Simulation summary

Si(110), with one H on each top Si atom, O atom (in C5H3F6O2; bonded to H and C; donating an H bond to O) of reacted hexafluoroacetylacetone (enol) (turned into C5H3F6O2 (with H from the slab, on Si)), coverage 0.80 per nm² by r2SCAN+rVV10 (remark: other products may be lower) -> bond length O-H 0.97 Å, bond length O-C 1.34 Å, hydrogen-bond length from H to its acceptor (donated to O) 2.17 Å, height above the adsorbate-free surface's top heavy atom 3.1 Å
clean (110) surface of tantalum, O atom (bonded to H and C, and to 2 Ta of the surface) of intact adsorbed hexafluoroacetylacetone (enol), coverage 0.81 per nm² by r2SCAN+rVV10 -> bond length O-H 0.98 Å, bond length O-C 1.47 Å, shortest bond length O-Ta (to the surface) 2.30 Å, longest bond length O-Ta (to the surface) 2.44 Å, height above the adsorbate-free surface's top heavy atom 1.9 Å
SiO2(101) (α-cristobalite, single SiOH: 4.9 nm⁻²), surface O atom (bonded to H and Si, and to Mn of the adsorbate; donating an H bond to O; 0.3 Å below the adsorbate-free surface's top heavy atom) beside the adsorbed product of the step O-H* + Mn(MeCp)(CO)3 → O-Mn(CO)3* + MeCpH, coverage 0.61 per nm² by r2SCAN+rVV10 (remark: the product may have lower forms) -> bond length O-H 0.98 Å, bond length O-Si 1.66 Å, bond length O-Mn (to the adsorbate) 2.35 Å, hydrogen-bond length from H to its acceptor (donated to O) 2.06 Å
adsorbate-free In2O3(111) in the bixbyite structure, O atom (bonded to H and C, and to In of the surface; donating an H bond to O) of intact adsorbed MeOH, coverage 0.56 per nm² by r2SCAN+rVV10 -> bond length O-H 1.00 Å, bond length O-C 1.44 Å, bond length O-In (to the surface) 2.33 Å, hydrogen-bond length from H to its acceptor (donated to O) 1.76 Å, height above the adsorbate-free surface's top heavy atom 1.1 Å
zincblende GaAs, pair made of a H interstitial defect and O replacing As (H_{i}–O_{As}), charge +2, Cs symmetry by HSE06 at r2SCAN's lattice -> bond length O-H (at the defect, 64-site cell, one k-point) 0.968 Å
hydroxylated (111) surface of bixbyite-type Y2O3 with a bridging OH coverage of 3.1 nm⁻², surface O atom (bonded to H and 3 Y; 0.7 Å below the adsorbate-free surface's top heavy atom) beside reacted acetylacetone (enol) (split into C5H7O2 (on Y) and H (on O)), coverage 0.52 per nm² by r2SCAN+rVV10 (remark: other products may be lower) -> bond length O-H 0.96 Å, shortest bond length O-Y 2.34 Å, longest bond length O-Y 2.49 Å
hydroxylated α-Al2O3(0001) termination with 15.3 μ-OH/nm², surface O atom (bonded to H and 2 Al, and to Al of the adsorbate; donating 2 H bonds to O; 0.1 Å above the adsorbate-free surface's top heavy atom) beside the adsorbed product of the step O-H* + AlH3(NEtMe2) → O-AlH2(NEtMe2)* + H2, coverage 0.73 per nm² by r2SCAN+rVV10 (remark: the product may have lower forms) -> bond length O-H 0.98 Å, shortest bond length O-Al 1.86 Å, longest bond length O-Al 2.05 Å, bond length O-Al (to the adsorbate) 2.02 Å, shortest hydrogen-bond length from H to its acceptor (donated to O) 1.90 Å
hydroxylated monoclinic ZrO2(-111), with 4.5 bridging OH per nm², surface O atom (bonded to H and Zr; accepting an H bond from N, accepting an H bond from O; 0.4 Å above the adsorbate-free surface's top heavy atom) beside intact adsorbed NH3, coverage 0.75 per nm² by r2SCAN+rVV10 (remark: a bond of the surface opens) -> bond length O-H 0.96 Å, bond length O-Zr 2.07 Å, hydrogen-bond length from H to its acceptor (accepted from O) 2.08 Å, hydrogen-bond length from H to its acceptor (accepted from N) 1.98 Å
bare Cu(111), O atom (in OH; bonded to H, and to 3 Cu of the surface) of reacted HNO3 (split into NO2 (on Cu) and OH (on Cu)), coverage 1.14 per nm² by r2SCAN+rVV10 (remark: other products may be lower) -> bond length O-H 0.96 Å, shortest bond length O-Cu (to the surface) 2.00 Å, longest bond length O-Cu (to the surface) 2.01 Å, height above the adsorbate-free surface's top heavy atom 1.3 Å
chlorinated monoclinic HfO2(-111) surface holding 6.9 bridging and 2.3 terminal Cl per nm², O atom (bonded to H and C, and to Hf of the surface; donating an H bond to Cl) of intact adsorbed MeOH, coverage 0.76 per nm² by r2SCAN+rVV10 -> bond length O-H 0.98 Å, bond length O-C 1.44 Å, bond length O-Hf (to the surface) 2.46 Å, hydrogen-bond length from H to its acceptor (donated to Cl) 2.21 Å, height above the adsorbate-free surface's top heavy atom 0.4 Å
clean β-Ga2O3(010) surface, surface O atom (bonded to H and 2 Ga; 0.1 Å below the adsorbate-free surface's top heavy atom) beside reacted HCOOH (split into CHO2 (on Ga) and H (on O)), coverage 0.73 per nm² by r2SCAN+rVV10 (remark: the surface is metastable, as it has a lower form; other products may be lower) -> bond length O-H 0.96 Å, shortest bond length O-Ga 1.87 Å, longest bond length O-Ga 1.99 Å
hexagonal La2O3 with a bare (0001) surface, O atom (bonded to H and C, and to La of the surface) of intact adsorbed acetic acid, coverage 0.83 per nm² by r2SCAN+rVV10 (remark: at best metastable, as a reacted form is lower) -> bond length O-H 0.97 Å, bond length O-C 1.48 Å, bond length O-La (to the surface) 2.58 Å, height above the adsorbate-free surface's top heavy atom 1.9 Å
hydroxylated anatase TiO2(001) at a terminal OH coverage of 4.7 nm⁻², O atom (in HI2OTi; bonded to H and Ti, and to Ti of the surface; donating an H bond to O) of the adsorbed product of the step O-TiI3* + H2O → O-TiI2(OH)* + HI (earlier: TiI4 binds at O-H and loses I as HI), coverage 0.78 per nm² by r2SCAN+rVV10 (remark: the real surface's full reconstruction is left out; the product may have lower forms) -> bond length O-H 0.99 Å, bond length O-Ti 1.94 Å, bond length O-Ti (to the surface) 2.02 Å, hydrogen-bond length from H to its acceptor (donated to O) 1.63 Å, height above the adsorbate-free surface's top heavy atom 0.1 Å